First-principles data

When a C DB backed by three Si atoms near the 4H-SiC(11-20)/SiO2 interface (0.8 Å into the 4H-SiC from interface 1, total charge 0, reaction: C• + H2 → C-H + H) is calculated with r2SCAN+rVV10 + transition-state theory with a kT/h prefactor (remark: one path at one site in one model; the same calculation in HSE06 missed its lab check), the log10 of the zero-point-corrected forward rate per second (at 125 °C) is 10.1, the log10 of the zero-point-corrected forward rate per second (at 400 °C) is 11.5, the log10 of the zero-point-corrected reverse rate per second (at 125 °C) is 9.1 and the log10 of the zero-point-corrected reverse rate per second (at 400 °C) is 10.9.